First-principles data

When monoclinic Sc2CoSiGe (space group C2/m) is calculated with r2SCAN+rVV10 (remark: doubtful: it includes the strain energy of another functional's geometry), the formation energy from the elements is -0.86 eV/atom. When tetragonal TiCu2Al (space group P4/mmm) is calculated with DFT-PBEsol, the formation energy from the elements is -0.21 eV/atom. We ran RPA@r2SCAN on hexagonal BaRh3Cd2 (space group P6/mmm) and found that its formation energy from the elements is -0.13 eV/atom. We ran DFT (r2SCAN) on Zr4Fe2IrRh (space group P4/mmm) (remark: doubtful: it includes the strain energy of another functional's geometry) and found that its formation energy from the elements is -0.50 eV/atom. When tetragonal RbAg2PS4 (space group I-42m) is calculated with r2SCAN+D3(BJ), the formation energy from the elements is -0.65 eV/atom. When rhombohedral In5Ga2P6As (space group R3m) is calculated with DFT (r2SCAN) (remark: doubtful: it includes the strain energy of another functional's geometry), the formation energy from the elements is -0.37 eV/atom. We ran PET-OMat-S (machine-learned potential) on Ni2AuZn (space group P4/mmm) and found that its formation energy from the elements is -0.11 eV/atom. When Sr3IrC3P2N (space group Pm) is calculated with DFT-PBEsol, the formation energy from the elements is -0.36 eV/atom. When CaAs (space group P63/mmc) (started as NiAs type) is calculated with hybrid DFT (HSE06) (remark: doubtful: it includes the strain energy of another functional's geometry), the formation energy from the elements is -0.82 eV/atom. We ran PET-OMat-S (machine-learned potential) on monoclinic Ca2HfSe4 (space group P21/m) and found that its formation energy from the elements is -1.56 eV/atom. We ran DFT-PBEsol on trigonal CsKGe2As2 (space group P3m1) and found that its formation energy from the elements is -0.29 eV/atom. We ran DFT (LDA) on trigonal MgCd4Zn3Te8 (space group P3m1) (remark: doubtful: it includes the strain energy of another functional's geometry) and found that its formation energy from the elements is -0.31 eV/atom.